Task: estimate the BEEF-vdW result for the (0 0 1) surface plane of monoclinic W4Mo3 (C2/m) (10.4 Å slab).
Answer: work function 4.32 eV

Task: estimate the optB88-vdW result for the (1 0 0) surface plane of monoclinic Au8Zn2Sn (C2/m) (14.1 Å slab).
Answer: work function 5.01 eV

Task: estimate the r2SCAN meta-GGA result for the (0001) surface plane of hexagonal Ru4Rh3 (P63/m) (10.7 Å slab).
Answer: work function 5.14 eV

Task: estimate the r2SCAN meta-GGA result for the (1 0 0) surface plane of orthorhombic Ti2RuNiGe2 (Pmn21) (3.8 Å slab).
Answer: work function 4.57 eV

Task: estimate the HSE06 hybrid DFT result for the (11-20) surface plane of rhombohedral La3P2 (R-3m) (6.2 Å slab).
Answer: work function 2.80 eV

Task: estimate the r2SCAN meta-GGA result for the (1 1 0) surface plane of tetragonal Sc3CoZn2 (P4/mmm) (6.8 Å slab) (remark: doubtful).
Answer: work function 3.86 eV

Q: What does r²SCAN+SOC give for a freestanding sheet of trigonal HfTi2Te6 (P-31m) (2 monolayers)?
A: The work function is 4.90 eV.

Task: estimate the rev-vdW-DF2 result for the (1 0 0) surface plane of orthorhombic Ni2InSn2 (Pmmn) (8.8 Å slab).
Answer: work function 4.56 eV

Q: What does r2SCAN meta-GGA give for a film with its surfaces parallel to the (010) planes of La3Au2As4 (around 8 Å in thickness, indices relative to the ordered structure's axes, outermost As exchanged for Bi)?
A: The work function is 4.22 eV.

Task: estimate the HSE06 hybrid DFT result for the (100) surface of MgRuGa (Amm2) (14.7 Å film).
Answer: work function 4.14 eV

Task: estimate the HISS result for the (1 1 0) surface plane of tetragonal Fe2CoPtNi2 (P4mm) (7.3 Å slab).
Answer: work function 4.39 eV

Task: estimate the GGA-PBEsol result for the (1 0 0) surface plane of tetragonal Mg4Bi2N (I4/mmm) (8.7 Å slab).
Answer: work function 4.12 eV

Q: What does BEEF-vdW give for the (1 1 0) surface plane of tetragonal Ti4WCo3 (P4/mmm) (4.3 Å slab)?
A: The work function is 4.15 eV.

Task: estimate the r2SCAN meta-GGA result for the (1 1 0) surface plane of tetragonal Ru2IrCuAl2 (P4/mmm) (8.4 Å slab).
Answer: work function 4.80 eV

Q: What does HSE06 hybrid DFT give for the (10-10) surface plane of trigonal Sc3RuPt2 (P-3m1) (11.8 Å slab)?
A: The work function is 3.47 eV.

Q: What does GGA-PBEsol give for the (10-10) surface plane of hexagonal MgYAu2 (P63/mmc) (12.0 Å slab)?
A: The work function is 3.72 eV.

Task: estimate the HSE06 hybrid DFT result for the (1 1 0) surface plane of tetragonal Pt4Ni4Ga (I4/mmm) (11.1 Å slab) (remark: doubtful).
Answer: work function 5.18 eV

Q: What does vdW-DF3-opt1 give for the (110) surface of V3Ru2 (P4/mmm) (8.4 Å film)?
A: The work function is 4.86 eV.

Task: estimate the GGA-PBEsol result for the (0 0 1) surface plane of tetragonal IrIn2O6 (P42/mnm) (19.7 Å slab) (remark: doubtful).
Answer: work function 5.09 eV

Q: What does rev-vdW-DF2 give for the (0 1 0) surface plane of orthorhombic Ba2Sr3Pd (Immm) (11.9 Å slab)?
A: The work function is 2.49 eV.

Q: What does HISS give for the (110) surface of CaScAu4 (P4/mmm) (10.1 Å film)?
A: The work function is 3.70 eV.

Q: What does GGA-PBEsol give for the (1 0 0) surface plane of tetragonal HfMn2P2 (I4/mmm) (7.6 Å slab)?
A: The work function is 4.51 eV.

Q: What does r2SCAN meta-GGA give for the (0 0 1) surface plane of tetragonal LaScIn (P4/nmm) (7.8 Å slab)?
A: The work function is 2.50 eV.

Task: estimate the OFR2 result for the (110) surface of RhZnSn (F-43m) (10.7 Å film).
Answer: work function 4.37 eV

Q: What does GGA-PBEsol give for the (1 0 1) surface plane of tetragonal Fe5Co3Pd2 (P4/mmm) (10.8 Å slab)?
A: The work function is 4.29 eV.

Task: estimate the r²SCAN+D3(BJ) result for the (11-20) surface of TiV2C2 (R-3m) (8.8 Å film).
Answer: work function 3.51 eV

Q: What does optB86b-vdW give for the (1 1 0) surface plane of cubic LaYInGa (F-43m) (10.5 Å slab)?
A: The work function is 3.40 eV.

Task: estimate the GGA-PBEsol result for the (110) surface of Zr5TaZn4 (P4/mmm) (7.1 Å film).
Answer: work function 4.15 eV

Task: estimate the r2SCAN meta-GGA result for the (1 1 0) surface plane of cubic RhInBi (F-43m) (11.4 Å slab).
Answer: work function 4.33 eV

Q: What does r2SCAN meta-GGA give for the (1 0 0) surface plane of tetragonal BaNiRuGe2 (I-4m2) (6.1 Å slab) (remark: doubtful)?
A: The work function is 3.35 eV.

Q: What does HSE06 hybrid DFT give for a film with its surfaces parallel to the (001) planes of Au3In (around 10 angstroms thick, outermost indium swapped out for tin)?
A: The work function is 4.60 eV.

Task: estimate the HLE17 result for the (1 0 0) surface plane of orthorhombic ZrPd2Cu (Pmmn) (9.1 Å slab).
Answer: work function 4.64 eV